Compound & Space group & Functional & Remark & Result & experiment \\
\hline
Sm$_6$Mo$_5$Te$_{28}$ & Cm, no. 8 & r2SCAN & 4f moments left out & net magnetic moment μ 0.00 μB/atom & - \\
hexagonal La(OH)3 & P63/m & r2SCAN+D4 & - & volumetric mass density 4.47 g/cm3; decomposition energy (negative if stable) -55 meV atom⁻¹ & density 4.44 g/cm³ \\
RbSc$_2$Cl$_6$ & Fd$\bar{3}$m, no. 227 & r2SCAN & - & formation energy from the elements -2.27 eV/atom & - \\
LiCu$_2$O$_3$ & C2/m, no. 12 & r2SCAN & - & atomic volume 9.4 Å³ per atom & - \\
BaCoN & P63/mmc & r2SCAN+rVV10 & - & formation energy from the elements -0.55 eV/atom & - \\
cobalt manganite & Imma, no. 74 & r2SCAN+U+rVV10 & - & largest atomic magnetic moment 3.92 μ_B; net magnetization 0.78 T; min(E$_{non}$-FM) − E$_{FM}$ -51 meV per magnetic atom & CoMn2O4 (spinel): saturation moment per atom 0.014 μB (4 K) \\
Ca$_2$RuH$_4$ & I4/mmm, no. 139 & r2SCANh & - & calculated minimum vertical gap between the valence and conduction bands 0.72 eV; volumetric mass density 3.48 g/cm3; decomposition energy (negative if stable) 44 meV atom⁻¹ & - \\
Gd$_2$FeSc$_2$Cl$_4$ & Cc, no. 9 & r2SCAN & - & volumetric mass density 4.55 g/cm3; decomposition energy (negative if stable) 65 meV atom⁻¹; atomisation energy per atom 4.42 eV/atom & - \\